Task: estimate the strained cells' stresses (r2SCAN) result for tetragonal CuZn2AlS4 in I-42m, tetragonal (temperature: 300, bands: hse06, carriers: holes, doping: 19).
Answer: longitudinal elastic modulus (AMSET input) 132 GPa

Task: estimate the strained cells' stresses (r2SCAN+rVV10) result for orthorhombic BeICl in Immm, orthorhombic (temperature: 300, bands: hse06, carriers: holes, doping: 19).
Answer: longitudinal elastic modulus (AMSET input) 18 GPa

Task: estimate the strained cells' stresses (r2SCAN) result for α-Si3N4 (temperature: 300, bands: hse06, carriers: electrons, doping: 19).
Answer: longitudinal elastic modulus (AMSET input) 433 GPa

Task: estimate the strained cells' stresses (r2SCAN+rVV10) result for rhombohedral SnSe2 in R-3m, rhombohedral (temperature: 300, bands: hse06, carriers: electrons, doping: 19).
Answer: longitudinal elastic modulus (AMSET input) 55 GPa

Task: estimate the strained cells' stresses (r2SCAN) result for tetragonal KTaWN4 in I-4, tetragonal (temperature: 300, bands: hse06, carriers: holes, doping: 19).
Answer: longitudinal elastic modulus (AMSET input) 51 GPa

Q: What does strained cells' stresses (r2SCAN+rVV10) give for rhombohedral AgScSe2 in R-3m, rhombohedral (temperature: 600, bands: hse06, carriers: electrons, doping: 19)?
A: The longitudinal elastic modulus (AMSET input) is 99 GPa.

Q: What does strained cells' stresses (r2SCAN) give for hexagonal MgHgO2 in P6_3/mmc, hexagonal (temperature: 300, bands: hse06, carriers: holes, doping: 19)?
A: The longitudinal elastic modulus (AMSET input) is 147 GPa.

Q: What does strained cells' stresses (r2SCAN+rVV10) give for orthorhombic K2InSb2 in Pnma, orthorhombic (temperature: 300, carriers: electrons, doping: 19)?
A: The longitudinal elastic modulus (AMSET input) is 26 GPa.

Task: estimate the strained cells' stresses (r2SCAN+rVV10) result for orthorhombic Rb2PtTe2 in Immm, orthorhombic (temperature: 300, bands: hse06, carriers: holes, doping: 19).
Answer: longitudinal elastic modulus (AMSET input) 41 GPa

Task: estimate the strained cells' stresses (r2SCAN+rVV10) result for monoclinic InSCl in P2_1/m, monoclinic (temperature: 300, bands: hse06, carriers: electrons, doping: 19).
Answer: longitudinal elastic modulus (AMSET input) 44 GPa

Task: estimate the strained cells' stresses (PBEsol) result for orthorhombic ErTeI in Pmmn, orthorhombic (temperature: 300, carriers: holes, doping: 19).
Answer: longitudinal elastic modulus (AMSET input) 30 GPa

Task: estimate the strained cells' stresses (r2SCAN+D4) result for monoclinic PtI2 in P2_1/c, monoclinic (temperature: 300, carriers: electrons, doping: 19).
Answer: longitudinal elastic modulus (AMSET input) 28 GPa

Q: What does strained cells' stresses (r2SCAN+rVV10) give for tetragonal MgZnGeSe4 in I-4, tetragonal (temperature: 300, carriers: holes, doping: 19)?
A: The longitudinal elastic modulus (AMSET input) is 60 GPa.

Q: What does strained cells' stresses (r2SCAN) give for rhombohedral NaInS2 in R-3m, rhombohedral (temperature: 300, bands: hse06, carriers: holes, doping: 19)?
A: The longitudinal elastic modulus (AMSET input) is 97 GPa.

Q: What does strained cells' stresses (r2SCAN) give for monoclinic CuBSeS in Cc, monoclinic (temperature: 300, bands: hse06, carriers: holes, doping: 19)?
A: The longitudinal elastic modulus (AMSET input) is 190 GPa.

Task: estimate the strained cells' stresses (r2SCAN) result for Li3CuS2 in P-4m2 (temperature: 300, bands: hse06, carriers: holes, doping: 19).
Answer: longitudinal elastic modulus (AMSET input) 108 GPa

Task: estimate the strained cells' stresses (r2SCAN) result for rhombohedral BaTiO3 (temperature: 300, bands: hse06, carriers: holes, doping: 19).
Answer: longitudinal elastic modulus (AMSET input) 184 GPa

Task: estimate the strained cells' stresses (r2SCAN+rVV10) result for gamma-PdCl2 (temperature: 300, bands: hse06, carriers: holes, doping: 19).
Answer: longitudinal elastic modulus (AMSET input) 46 GPa

Task: estimate the strained cells' stresses (r2SCAN+rVV10) result for orthorhombic BeIBr in Pmm2, orthorhombic (temperature: 300, carriers: holes, doping: 19).
Answer: longitudinal elastic modulus (AMSET input) 39 GPa

Q: What does strained cells' stresses (r2SCAN+rVV10) give for ScInSe2 in R-3m (temperature: 600, bands: hse06, carriers: electrons, doping: 19)?
A: The longitudinal elastic modulus (AMSET input) is 86 GPa.

Q: What does strained cells' stresses (r2SCAN+rVV10) give for NaCl-type AgI (temperature: 300, carriers: holes, doping: 19)?
A: The longitudinal elastic modulus (AMSET input) is 61 GPa.

Q: What does strained cells' stresses (r2SCAN) give for wurtzite ZnS (temperature: 300, bands: hse06, carriers: holes, doping: 19)?
A: The longitudinal elastic modulus (AMSET input) is 125 GPa.

Q: What does strained cells' stresses (r2SCAN) give for delafossite CuAlO2 in R-3m, rhombohedral (temperature: 300, bands: hse06, carriers: holes, doping: 19)?
A: The longitudinal elastic modulus (AMSET input) is 306 GPa.

Q: What does strained cells' stresses (r2SCAN+rVV10) give for orthorhombic Ga4As3SCl in Pmn2_1, orthorhombic (temperature: 300, bands: hse06, carriers: electrons, doping: 19)?
A: The longitudinal elastic modulus (AMSET input) is 65 GPa.